DFT results

| Formula | Space group | System | Method | Remark | Result |
|---|---|---|---|---|---|
| amorphous Si3N4 with 4.3 NH2 and 4.3 NH per nm², carrying the product of N-H* + Ru(C6H6)(chd) → N-Ru(C6H6)(chd·H)* | - | H2 adsorbed, 1.16 nm² cell | r2SCAN+rVV10 | not checked against measurements; one patch of a glass that a learned potential made; the precursor's own reaction is doubtful; the slab has a lower form | adsorption energy for molecular (undissociated) adsorption, negative if favourable -0.12 eV |
| gaseous Ir(CH2CHCH2)(CO)3 | - | - | ωB97M-V//PBE0-D3(BJ) | - | ground-state spin multiplicity 1 |
| *SiH4 → *SiH3 + *H on t-MoSi2(112) (tetragonal phase, Si-terminated) | - | - | optB88-vdW//rev-vdW-DF2 | the same calculation in rev-vdW-DF2 missed its lab check | barrier height from the adsorbed reactant to the transition state 0.55 eV; Ea,app (from the gas-phase reactant) 0.28 eV |
| the aqueous cleavage of the Si-N bond of Si(NHSiH3)2F-NHSiH3 (a cluster model of silicon nitride) by NH3 | - | 3 further explicit waters, etchant at 1 mol/L, associative path | ωB97M-V/SMD//B3LYP-D4 | this method missed its lab check; ωB97M-V's Si-N barriers are far below those from measured etch rates | ΔG‡ at 25 °C (maximum rise in G from the reactants or any prior minimum) 74.6 kJ/mol; log10 of the per-bond transition state theory rate in s⁻¹ at 25 °C in 1 M etchant -0.3; dilute-limit log k at 25 °C (k = second-order Eyring rate constant per bond in M⁻¹ s⁻¹) -0.3 |
| splitting of a free BCl(NH2)2 molecule into neutral B(NH2)2 and Cl fragments | - | - | r2SCAN-D4//ωB97X-D3(BJ) | not checked against measurements | bond dissociation energy (BDE) at 0 K 5.16 eV |
| InGaZnO4 (amorphous, low density, 5.53 g/cm³) | - | In atom (bonded to 6 O at 2.09 to 2.43 Å), no defects, quench #4 | LAK on r2SCAN geometries | such values missed their lab check, which had only other elements; a learned potential made the glass | ¹¹⁵In quadrupolar coupling constant C_Q 220 MHz |
| electron-induced loss of a singly charged hydrogen cation from gas-phase InH(OH2) leaving neutral In(OH2) and 2 free electrons | - | - | CCSD(T)//ωB97X-D3(BJ) | not checked against measurements | thermochemical reaction threshold ΔE(0 K) 16.20 eV |
| Ir(111) surface with a 1/4 ML (2×2) oxygen overlayer in fcc hollow sites | - | C atom (in CO; bonded to O, and to O of the surface) of reacted dicobalt hexacarbonyl tert-butylacetylene (split into C10H10Co2O4 (on Ir), CO (on Ir and O) and CO2 (with O from the slab, with no bond to the surface)), surface coverage 0.98 nm⁻² | PBEsol ΔSCF on r2SCAN+rVV10 geometries | not checked against measurements; other products may be lower | core-level C 1s binding-energy shift (relative to C bonded to O and Co in gaseous CCTBA, after adding the adsorbate-free surface's work function) 1.09 eV |
| Hf9Ni11 | I4/m | r2SCAN structure | HSE06 hybrid DFT | - | mean Fermi velocity vF 3.59 ×10⁵ m/s |
| the reaction CCN* → C2* + N* on Al/Rh-terminated RhAl(110) | - | - | rev-vdW-DF2 | this method missed its lab check | barrier height from the adsorbed reactant to the transition state 1.95 eV |
| amorphous phase of In-Ga-Zn-O with 1:1:2 cation stoichiometry | - | O atom (bonded to 1 In, 1 Ga and 1 Zn; 2.83 Å from the defect) at interstitial H (charge -1; as a hydroxyl; nearest metals Ga at 2.5 Å, Zn at 2.8 Å, In at 2.9 Å, Ga at 3.0 Å and Zn at 3.3 Å) | LAK on r2SCAN geometries | such values missed their lab check; a learned potential made the glass; metals trap two of the electrons, and in HSE06 such forms are almost never as stable as charge +1; includes a lasting rearrangement of the glass | nuclear quadrupole coupling constant C_Q of ¹⁷O 4.56 MHz |
| m-hafnium(IV) oxide | - | N_O–F_O, charge -1, spin 1/2, on the O site with 4 Hf at a mean 2.20 Å and the O site with 3 Hf at a mean 2.08 Å, about C1 symmetry, nucleus: Hf with 7 O at 2.04 to 2.24 Å, 3.53 Å from the atom with the most spin | r2SCAN on HSE06 geometries | hardly checked against measurements for such a metal; the orbital term is left out, and may be large; the isotropic part lacks core polarization | isotropic component of the ¹⁷⁷Hf hyperfine tensor 8.83 MHz; b(¹⁷⁷Hf) in A∥ = a + 2b -0.34 MHz |
| diamond (carbon) | - | Na_C, 1×10^20 uncharged defects per cm³, each with 3 unpaired electrons | PBEsol (partly with r2SCAN force constants) + T-matrix and Boltzmann transport | the same calculation in r2SCAN missed its lab check; leaves out scattering by the defect's spin or reorientation; from a small supercell, whose images affect the defect strongly; rough, as a distortion around the defect is nearly unstable | average defect scattering rate of 4 THz phonons from the force-constant difference alone 250 ns⁻¹; average defect scattering rate of 6 THz phonons from the force-constant difference alone 580 ns⁻¹; average defect scattering rate of 8 THz phonons from the force-constant difference alone 40 ns⁻¹; average defect scattering rate of 12 THz phonons from the force-constant difference alone 56 ns⁻¹; average defect scattering rate of 16 THz phonons from the force-constant difference alone 130 ns⁻¹; average defect scattering rate of 24 THz phonons from the force-constant difference alone 110 ns⁻¹ |
| Ru(0001) (clean surface) | - | reaction Ru(dmbd)(CO)3 → C9H9O3Ru* + H* (by C-H scission; Ru(dmbd)(CO)3 = tricarbonyl(2,3-dimethylbutadiene)ruthenium) at a full inhibitor layer of acetylacetone (enol) (bound by Hacac → C5H7O2* + ½ H2; 2.5 per nm²), supercell area of 1.57 nm² | r2SCAN+rVV10 | an unconfirmed saddle; its electronic state is in doubt | dTS(C–H), reacting atoms 1.95 Å; dTS(H–Ru), reacting atoms 1.78 Å; dTS(C–Ru), reacting atoms 3.71 Å |
| dititanium nitride | No. 136 | W solute, rich limits from the elemental reference phases or the onset of spontaneous vacancy formation, neglecting secondary compound phases | PBEsol on r2SCAN geometries | not checked against measurements | equilibrium Ea for interstitial diffusion from the ground-state site, Ti-rich 5.47 eV; equilibrium Ea for interstitial diffusion from the ground-state site, N-rich 7.68 eV |
| gas-phase DEA reaction BHBr + e⁻ → BH + Br⁻ | - | - | ωB97M-V//ωB97X-D3(BJ) | not checked against measurements | thermochemical reaction threshold ΔE(0 K) 0.28 eV |
| CaRu2P2 | I4/mmm | r2SCAN structure | HSE06 hybrid DFT | - | a-axis ρ₀λ figure of merit in the constant-mean-free-path approximation 22.1 ×10⁻¹⁶ Ω m²; (ρ₀λ)_c, constant mean free path 14.6 ×10⁻¹⁶ Ω m²; resistivity scaling figure of merit ρλ (constant-λ approximation, from orientation-averaged σ) 18.8 ×10⁻¹⁶ Ω m² |
| aqueous conversion of [Mn(NO3)(H2O)5]⁺ (octahedral, sextet, ligand bound by 1 O) to [Mn(NO3)(H2O)4]⁺ (octahedral, sextet, ligand bound by 2 O) | - | balanced by liquid water; ligand, in any protonation state: nitrate | ωB97M-V/SMD//B3LYP-D4 with no outer waters | not checked against measurements | standard free energy change ΔG° at 25 °C -1.4 kJ/mol |
| dissociative attachment of a free electron to RhF2(OH) (gas phase, products RhF(OH)⁻ and F) | - | - | PBE0-D3(BJ)//ωB97X-D3(BJ) | not checked against measurements | thermochemical reaction threshold ΔE(0 K) 0.85 eV |
| one Na atom on free-standing monolayer h-BN with a four-atom hole (one B and its three neighbours) | - | - | r2SCAN+rVV10 | not checked against measurements | ΔE‡ for passage through the sheet, relative to the landing site 0.48 eV |
| near-interface Ga dangling bond backed by three N, Si3N4 on the polar faces of GaN | - | 0.6 Å into the GaN from interface 1, the Ga face, (0001), of GaN against Si3N4, total charge 0, reaction: Ga-H + HF → Ga-F + H2 | HSE06 hybrid DFT | one path at one site in one model; not checked against measurements | transition state (TS) energy with the non-interacting neutral passivated defect and HF gas molecule as the reference 1.82 eV; energy of the reaction end point, taking the isolated charge-neutral passivated site plus HF(g) as zero 0.95 eV; ΔE_rxn (separated reactants → separated products) -1.22 eV |
| reaction C2* → 2 C* on Ni-terminated δ-Ni2Si(100) (axes b < a < c) | - | - | optB88-vdW//rev-vdW-DF2 | the same calculation in rev-vdW-DF2 missed its lab check; the surface itself rearranges | barrier height from the adsorbed reactant to the transition state 2.26 eV |
| gaseous Mn(CO)3 | - | name: tricarbonylmanganese | ωB97M-V without VV10//ωB97X-D3(BJ) | - | dipole moment 0.08 D |
| NH2CH2CH2NH2 adsorbed on Al/Ni-terminated NiAl(110) | - | - | rev-vdW-DF2 | - | adsorption-induced change in zero-point energy 0.1 eV; net QTAIM charge on the adsorbate -0.15 e; change in work function due to adsorption of one adsorbate per 0.94 nm² -1.86 eV; ω_max of the adsorbate (harmonic) 3339 cm-1 |
| a shorted capacitor of tetragonal (P4mm) PbTiO3 (001) between Pt(001) electrodes | - | 9 cation planes thick, ending in TiO2, fcc Pt strained to fit the film, abrupt single-domain model, planes counted from the interface that the polarization points away from | r2SCAN+rVV10 | not checked against measurements | average atoms-in-molecules (AIM) charge per cation in cation layer 1 2.23 e; average atoms-in-molecules (AIM) charge per cation in cation layer 2 1.44 e; average atoms-in-molecules (AIM) charge per cation in cation layer 3 2.30 e; average atoms-in-molecules (AIM) charge per cation in cation layer 4 1.43 e; average atoms-in-molecules (AIM) charge per cation in cation layer 5 2.30 e; average atoms-in-molecules (AIM) charge per cation in cation layer 6 1.43 e |
| clean Si(111)-2×2 with adatoms | - | band of the Si-H stretch of SiH bonded to four Si (one mode per cell) at the reacting site after the step Si2H6(g) → Si2H5* + H* (at an adatom and the nearest rest atom (bare Si and bare Si)), simulation cell of 1.5 nm² | r2SCAN+rVV10 | not checked against measurements; this method's intensities are noisy on Si and Ge, and weak ones by twofold or more; the product may have lower forms | infrared intensity I⊥ (per cell, field perpendicular to the surface plane) 47 km/mol |
| P42/nmc ZrO2 containing 6.25 cation% Gd, 3.12 cation% Si and compensating vacancies on 1.56% of O sites | - | cell and ions relaxed to zero stress, single Zr29Gd2SiO63 SQS cell | HSE06 hybrid DFT | not checked against measurements | ⟨ε∞⟩ 4.63 |
| thermal ALD of NbSi2 on Si-terminated NbSi2(10-12) using Nb(CH3O)5 and then SiH2I2 | - | doses: 10 Pa for 2 s then 100 Pa for 10 s, with 5 s purges | a mean-field microkinetic model on RPBE//rev-vdW-DF2 (worse than guessing on published processes) | this model missed its lab check; growth from the precursor alone may be false; the model has no sink for the precursor's carbon, so any that stays limits growth; some by-products' volatility is assumed; saturation is unsure, as dense layers rebuild the surface; no growth of NbSi2; that may be false, as this functional puts deposition too far uphill | net growth per cycle (GPC) of Nb at 100 °C 0.00 atoms/nm²; net growth per cycle (GPC) of Si at 100 °C 0.00 atoms/nm²; net growth per cycle (GPC) of Nb at 200 °C -0.024 atoms/nm²; net growth per cycle (GPC) of Si at 200 °C -0.048 atoms/nm²; net growth per cycle (GPC) of Nb at 300 °C 0.00 atoms/nm²; net growth per cycle (GPC) of Si at 300 °C 0.00 atoms/nm² |
| adsorbed layer of O atoms on Cu(111) | - | A = 0.9 nm² | RPBE//rev-vdW-DF2 | the surface itself rearranges; at best metastable in rev-vdW-DF2 | mean energy of formation per adsorbate from O2(g) at 8.9 per nm² -1.03 eV |
| amorphous Al2O3 with 7.2 OH per nm² | - | Cl atom (bonded to Si; Cl-Si 2.18 Å; one of 2 alike) of intact adsorbed SiCl4, coverage 0.90 per nm² | HSE06 ΔSCF on r2SCAN+rVV10 geometries | its lab check passed, but had no case like this; one small patch, and a learned potential made the glass; the surface is metastable, as it has a lower form; a bond of the surface opens | Cl 2p3/2 XPS binding energy referred to the vacuum level of the surface before adsorption and calibrated to a single measured peak 203.97 eV |
| α-quartz SiO2(10-10) with 7.6 vicinal silanols per nm² | - | recoil ejection of H from the surface, hydrogen at the very top of the slab, attached through 1 H–O bond, recoiling perpendicularly outward, 0 K, 1.31 nm² cell | r2SCAN molecular dynamics | not checked against measurements; from the kinematics of one elastic head-on hit from behind, so not a sputtering threshold | minimum incident He ion energy to reach the recoil threshold 11.7 eV; minimum incident Ne ion energy to reach the recoil threshold 41.3 eV; minimum incident Ar ion energy to reach the recoil threshold 78.0 eV; minimum incident Kr ion energy to reach the recoil threshold 160 eV; minimum incident Xe ion energy to reach the recoil threshold 248 eV; electron energy Ee required to produce the threshold recoil in a head-on elastic collision 3.43 keV |
| bare W(110) | - | reaction SiMe(NMe2)3 → C7H20N3Si* + H* (by C-H scission; SiMe(NMe2)3 = tris(dimethylamino)(methyl)silane), 1.13 nm² cell | optB88-vdW//r2SCAN+rVV10 | r2SCAN+rVV10 missed its lab check on barriers; a lower path may exist | activation energy from the adsorbed state 0.46 eV; apparent activation energy relative to the separated reactants -1.09 eV |